{"compound": "amorphous InGaZnO4 (cooled at 270 K/ps)", "system": "Zn atom (bonded to 4 O and 1 H; to 4 O without the defect; 2.10 Å from the defect) at interstitial H (charge -1; as H on metal; nearest metals Zn at 1.7 Å, In at 2.0 Å, Zn at 2.1 Å, Ga at 2.7 Å and Ga at 3.4 Å)", "method": "LAK on r²SCAN geometries", "remark": "such values missed their lab check; a learned potential made the glass; usually not the lowest form at this charge", "⁶⁷Zn quadrupole coupling constant (C_Q) [MHz]": -23.7}